Crystal & Symmetry & Case & Method & Result \\
\hline
Be$_2$KF$_5$ & C2, monoclinic & uniaxially strained by +1% along [001] & DFT-r2SCAN & total energy per atom referenced to zero strain -0.064 meV/atom; uniaxial stress (tension positive) 0.233 GPa \\
KBa2BiO5 & Immm & -0.5% biaxial strain in the (010) plane & LAK & total energy per atom referenced to zero strain 0.837 meV/atom; mean in-plane stress (negative in compression) -0.848 GPa \\